Simulation summary

crystal & symmetry & case & method & remark & result \\
\hline
(103)-oriented TiV$_2$Tc$_2$ surface & I4/mmm & - & r2SCAN meta-GGA & - & E$_{surf}$ 3.21 J/m2 \\
CsZr12Si12Sb8Te4 & Fmmm & - & r²SCAN+rVV10 & - & area-weighted mean surface energy from the Wulff construction 0.46 J/m2; dominant facet family's share of the equilibrium crystal shape (ECS) area 72 %; flatness of the Wulff polyhedron 4.71; degree of elongation of the equilibrium particle shape 1.14; sphericity (Wulff construction) 0.61; formation energy of a 5 nm nanoparticle -0.606 eV/atom \\
HfPtSn & F-43m & elements: metals & r2SCAN meta-GGA & - & minimum anti-site pair energy 3.78 eV \\
Ta$_3$S$_2$ & Aem2 & - & r2SCAN meta-GGA & - & specific surface energy of the easiest face in its most favourable termination 0.22 J/m2; Φ (lowest-energy face, lowest-energy termination) 4.91 eV \\
Ba2Sr2Ni8V7MoO32 & P1 & - & r²SCAN+U & - & formation enthalpy -2.25 eV/atom \\
(001)-oriented TbY$_2$Au$_2$As$_4$ surface & C2/m & - & r2SCAN meta-GGA & - & E$_{surf}$ 0.25 J/m2 \\
(001)-oriented LiIr$_4$Al$_3$ surface & I4/mmm & - & r²SCAN+rVV10 & - & E$_{surf}$ 2.74 J/m2 \\
ScTi$_4$N$_4$ & P-3m1 & - & r2SCAN meta-GGA & - & volume 10.8 Å³ per atom \\
(11-20)-oriented NdMo$_6$S$_8$ surface & R-3 & - & r2SCAN meta-GGA & on (11−20), next to Mo and S & H$_2$ dissociation barrier relative to the adsorbed molecule at the r2SCAN level 0.76 eV; r2SCAN activation energy for H$_2$ dissociation from the gas phase 0.41 eV; r2SCAN final-state (FS) energy of H$_2$ split into neighbouring adsorbates 0.38 eV; H$_2$ dissociation TS energy (r2SCAN) 0.41 eV \\
Nb$_3$C$_2$ & Fddd & isolated O impurity & r2SCAN meta-GGA & - & enthalpy of solution of O substituting for C -3.17 eV; enthalpy of solution of O substituting for C at the solubility limit 0.98 eV; relaxation volume of O on the C site -1.6 Å^3 \\
Cu2TeI & R3m & - & rev-vdW-DF2 & - & volume 26.4 Å³ per atom \\
KLaHf2Te2O12 & P-3 & - & r2SCAN meta-GGA & - & D$_{calc}$ 5.93 g/cc; formation energy with respect to competing phases 46 meV atom⁻¹; crystal binding energy relative to isolated atoms 5.59 eV/atom \\
Ga$_{23}$Si$_2$As$_{12}$P$_{11}$ & P3m1 & - & HSE06 hybrid DFT & - & theoretical energy gap including spin-orbit interaction 0.74 eV; D$_{calc}$ 4.63 g/cc; formation energy with respect to competing phases 37 meV atom⁻¹ \\
Sc$_5$HfN$_5$ & C2/m & - & r²SCAN+rVV10 & - & D$_{calc}$ 5.74 g/cc; formation energy with respect to competing phases 28 meV atom⁻¹; crystal binding energy relative to isolated atoms 6.74 eV/atom; N(E$_F$) 0.28 per eV per atom \\
Ba$_2$LaCu$_2$Si$_2$ & R-3m & - & r²SCAN+rVV10 & - & net magnetization 0.00 Bohr magnetons per atom \\
Na3Er4CuPd24O32 & Imm2 & - & r2SCAN meta-GGA & 4f levels left out & theoretical energy gap 0.00 eV \\
(110)-oriented Be$_3$GePN$_5$ surface & P-4 & - & r2SCAN meta-GGA & - & E$_{surf}$ 3.24 J/m2 \\
Y16ZnSi11 & P-4 & - & r2SCAN meta-GGA & - & net magnetization 0.00 Bohr magnetons per atom \\
(010)-oriented WB$_2$O$_6$ surface & P2$_1$2$_1$2 & - & r²SCAN+U+rVV10 & - & E$_{surf}$ 0.59 J/m2 \\
(021)-oriented HfTcSi$_2$ surface & Pbam & - & r2SCAN meta-GGA & - & WF 4.58 eV \\
BaYAc2SbTe3 & P4/mmm & - & r²SCAN+rVV10 & - & theoretical energy gap 0.00 eV \\
Bi$_2$Mo$_5$O$_{18}$ & C2 & - & HSE06 hybrid DFT & - & theoretical direct band gap 3.36 eV; theoretical energy gap including spin-orbit interaction 3.39 eV \\
Y$_3$SiC & Cmcm & - & r2SCAN meta-GGA & - & volume 22.0 Å³ per atom \\
Cs$_6$AlSb$_3$ & P6$_3$/mmc & - & r²SCANh & - & theoretical direct band gap 0.18 eV; D$_{calc}$ 4.32 g/cc \\